[a hydrogen-like model (on r2SCAN+rVV10's band mass)] LuAgTe2 in P-421m, missing Ag atom (remark: a hydrogen-like estimate): acceptor CTL w.r.t. VBM = 0.02 eV, deepest defect transition level, from the nearer of the VBM and CBM = 0.02 eV
[r2SCAN, against HSE06's band edges] lanthanum copper oxysulfide in P4/nmm, Au at the Cu position: acceptor CTL w.r.t. VBM = 2.27 eV, deepest defect transition level, from the nearer of the VBM and CBM = 0.62 eV